formula  case  method  remark  solution energy (from the free gas, negative if bound) [eV]
glassy Al3O3N  one Ar atom, at one cell's lowest site, centred 1.54 Å from the nearest atom of the undisturbed glass, closest contact Ar to O 2.74 Å  rev-vdW-DF2 on r²SCAN+rVV10 geometries  not checked against measurements; a learned potential made the glass; bonds of the glass change  1.63